Task: estimate the HSE06 on r²SCAN geometries result for an O atom (bonded to 2 In and 2 Ga; 2.97 Å from the defect) at an O vacancy holding one H (charge +1; as H on metal; the missing O was bonded to 2 Ga and 1 Zn; nearest metals Ga at 1.9 Å, Zn at 2.7 Å, Ga at 3.1 Å, Zn at 3.2 Å and Ga at 3.3 Å) in reduced-density amorphous InGaZnO4 (ρ = 5.24 g cm⁻³) (remark: such values missed their lab check; a learned potential made the glass).
Answer: quadrupole coupling C_Q of ¹⁷O 2.68 MHz